Calculated properties

r²SCAN+rVV10 gives a 2-atom Mn cluster on Si(100)-(2×1), with one H on each dimer atom (lowest form found, including any reaction with the surface) (remark: this method missed its lab check; an atom lies within the surface; the lowest form lies wholly beneath the top layer; it reacts with the surface, and a lower structure may well be missing) an island binding energy per atom with respect to well-separated adatoms (> 0 if bound) of 0.16 eV and a mean adsorption energy per atom relative to free atoms (positive = exothermic) of 1.92 eV.

a mean-field microkinetic model on rev-vdW-DF2 (worse than guessing on published processes) predicts that the Ni(tmeda)Cl<sub>2</sub> → SiH<sub>2</sub>Cl<sub>2</sub> thermal ALD cycle for NiSi on Ni/Si-terminated NiSi(010) (axes b < a < c) (doses: 10 Pa for 2 s then 100 Pa for 10 s, with 5 s purges, tmeda: tetramethylethylenediamine) (remark: this model missed its lab check; growth from the precursor alone may be false; the model has no sink for the precursor's carbon, so any that stays limits growth; no sign that the precursor is stable; some by-products' volatility is assumed; saturation is unsure, as dense layers rebuild the surface; a dose's limit may be the assumed depth at some temperatures; near this end, the deposit may be partly another silicide or the metal) has an ALD window upper limit (scan range 50–400 °C) of 275 °C.